First-principles data

## amorphous SiO2 with 4.1 F/nm², etch step (*O)SiF3 + Cl(g) → *O• + SiClF3(g) (Cl• breaking the last Si-O back bond, from the Si side; once the site has reacted with 1 HF), Si site with initial d(Si–F) = 1.56, 1.56, 1.57 Å and d(Si–O) = 1.60 Å, 1.45 nm² supercell
rev-vdW-DF2//r2SCAN+rVV10 results
remark: r2SCAN+rVV10 missed its lab check on barriers; one patch of a glass that a learned potential made; one site of one small amorphous model; semilocal DFT tends to lower or remove radicals' barriers; the surface is metastable, as it has a lower form
intrinsic barrier from the adsorbed state: 0.94 eV
reverse activation energy from the adsorbed products: 0.00 eV
overall activation energy with desorption included, taken as the largest climb from any state to a later one: 1.38 eV

## Ge(100)-(2×1) with H-Ge-Ge-H surface dimers, reaction Ge-H* + AlMe2(OiPr) → Ge-Me* + AlHMe(OiPr) (ligand's swap with surface hydrogen), 1.28 nm² slab cell
RPBE//r2SCAN+rVV10 results
remark: not checked against measurements
forward reaction barrier from the adsorbed state: 1.28 eV
transition state energy with respect to the isolated reactants: 1.66 eV
reverse activation energy from the adsorbed products: 0.86 eV
overall reaction barrier, maximum energy rise from any state to a subsequent state, including product desorption: 1.66 eV